Computed values

CsHgTlCl6 [P312, No. 149], under uniaxial strain of +1% in the [11-20] direction
functional: HSEsol
computed E_gap: 3.3 eV